DFT results

According to PBEsol, ordered SrHf0.5Zr0.5O3 [Fm-3m] (at 3 GPa) (remark: doubtful) has a harmonic average of the effective mass of holes over crystal directions of 1.239 m_0.
At the PBEsol level, CsRbTiBr3I3 [C2] shows a Ti-site bond length averaged over the 6 nearest neighbours of 2.624 Å.
At the SevenNet-0 (machine-learned potential) level, Cu5HgSbO6 [P-31c] (remark: without LO-TO splitting) shows a top zone-centre optical mode of 537 cm-1.
At the LDA level, FeCoNi [I4mm] shows a near-Fermi-level density of states (DOS, window half-width ≈ 0.2 eV) of 1.257 states/eV per atom, an average Fermi velocity of 2.452 10⁵ m/s, a near-EF spin polarization of -63.97 % and a max. atomic spin moment ms of 2.446 Bohr magnetons.